Simulation summary

At the HSE06 level, USi3 [Pm-3m] (+0.5% biaxial strain in the (001) plane) shows a density of states within about 0.2 eV of the Fermi energy of 0.537 states/eV per atom, an average vF of 5.024 10⁵ m/s, a strain energy per atom of 0.157 meV per atom and a mean in-plane stress σ∥ (positive = tensile) of 0.794 GPa.
At the PET-OMAD-S (machine-learned potential) level, rhombohedral Ga7N2P3As2 [#160] shows a bulk elastic modulus of 86 GPa.
According to MACE-MPA-0 (machine-learned potential), cubic SnPtCd [#216] has a speed of sound (longitudinal, polycrystalline) of 3.124 km/s, a transverse sound velocity vt of the polycrystalline aggregate of 1.356 km/s and a θD^el of 161.7 K.
At the r²SCAN level, tetragonal TaCr8 [#139] shows a density of states within about 0.2 eV of the Fermi energy of 0.565 states/eV per atom.